{"formula": "O ingress at the Si-terminated (10-12) face of TaSi2", "case": "1.0 O nm⁻², initial state: lowest-energy site ≤ 2.15 Å deep, final state: lowest-energy site 2.15–4.3 Å deep", "xc": "r²SCAN+rVV10 + harmonic transition-state theory on rescaled rev-vdW-DF2 geometries and vibrations", "remark": "not checked against measurements", "log₁₀ rate constant (s⁻¹) at 200 °C": 4.2, "log₁₀ rate constant (s⁻¹) at 300 °C": 5.7, "log₁₀ rate constant (s⁻¹) at 400 °C": 6.8}
{"formula": "gas-phase dissociative electron attachment e⁻ + LaMe2(OH) → LaMe(OH) + CH3⁻", "xc": "CCSD(T)//ωB97X-D3(BJ)", "remark": "not checked against measurements", "thermochemical threshold at 0 K [eV]": 2.53}
{"formula": "non-crystalline InGaZnO4", "case": "In atom (bonded to 5 O; 3.17 Å from the defect) at an O vacancy holding one H (charge -1; as H on metal; the missing O was bonded to 2 Ga and 1 Zn; nearest metals Ga at 1.9 Å, Zn at 2.1 Å, Ga at 2.7 Å, Ga at 3.1 Å and Zn at 3.4 Å)", "xc": "HSE06 on r²SCAN geometries", "remark": "such values missed their lab check, which had only other elements; a learned potential made the glass; it may ionize in a larger cell; metals trap two of the electrons, and in HSE06 such forms are almost never as stable as charge +1", "indium-115 quadrupolar coupling C_Q [MHz]": 151}
{"formula": "Ta(110) with 25% of its top-layer atoms replaced by Ru", "xc": "PBEsol", "remark": "the added element's arrangement is assumed", "vacuum work function [eV]": 4.6}
{"formula": "fluorinated bixbyite In2O3(111) with 3.4 F/nm²", "case": "reaction In(C2H5)* + 2 F* → In vacancy + InF2(C2H5)(g) at a top In atom (originally bonded to 3 O and 3 F), simulation cell with a 1.78 nm² cross-section parallel to the surface", "xc": "rev-vdW-DF2//r²SCAN+rVV10", "remark": "not checked against measurements; a state may be metastable", "etch product desorption energy [eV]": 4.00}
{"formula": "aqueous-phase rupture of the Hf–N linkage in Hf(OH)3-NHHf(OH)3, a molecular model of surface-oxidised hafnium nitride, by HF together with H3O⁺", "case": "pathway with the new ligand coordinating to the metal first, 3 additional explicit waters, preformed etchant complex at 1 mol/L", "xc": "ωB97M-V/SMD//B3LYP-D4", "remark": "this method missed its lab check; rough, as its top isn't a saddle; the metal has fewer neighbors than in many solids, so may react far more easily than its film; the metal may hold too few waters; ωB97M-V's barriers on metals are below measured ones; forms with a further bridge, which can be much lower, were left out", "overall free-energy barrier ΔG‡ (25 °C, largest climb from the reactants or any earlier minimum) [kJ/mol]": 68.5, "decadic logarithm of the Eyring–Polanyi rate per bond in s⁻¹ at 25 °C with the pre-formed etchant complex at 1 mol dm⁻³": 0.8}
{"formula": "Si(100)-(2×1):H with one H on each dimer atom", "case": "etch step (*Si)2Si(OH)2 + H2O(g) + H2O(g) → (*Si)Si(OH)3 + *SiH + H2O(g) (H2O breaking the Si-Si back bond, with a second H2O as the proton's relay; once the site has reacted with 1 H2O), simulation cell with a 1.18 nm² cross-section parallel to the surface", "xc": "RPBE//r²SCAN+rVV10", "remark": "not checked against measurements", "co-adsorption energy of both molecules before reaction (negative if bound) [eV]": -0.42, "reaction energy ΔE = E(separated products) − E(separated reactants) [eV]": -0.29, "E(adsorbed products) − E(separated reactants) [eV]": -0.21, "energy to desorb the gaseous product [eV]": -0.08}
{"formula": "Si vacancy with added H near the interface of SiO2 on the polar faces of 4H-SiC", "case": "depth 3.2 Å in the 4H-SiC, SiO2 on Si-face (0001), interface 1", "xc": "HISS", "remark": "one site in one model; the passivant doesn't stay bonded at the defect; the defect moves or rebonds away from this site; the same calculation in HSE06 missed its lab check", "ε(+3/+1) − E_VBM, 4H-SiC [eV]": 0.45}